First-principles data

Au6ScZn [C2/m, #12], atomic ordering with C2/m symmetry by HSE06 → DOS near EF (about ±0.4 eV) 0.339 states/eV per atom
CoCuTi [I4mm, #107] by EAM (force field) (remark: doubtful: it relaxed to a cell whose proportions differ from the given one's by over 8%) → elastic stiffness constant C11 126.4 GPa, elastic stiffness constant C12 131.0 GPa, elastic stiffness constant C13 118.8 GPa, elastic stiffness constant C33 148.4 GPa, elastic stiffness constant C44 85.72 GPa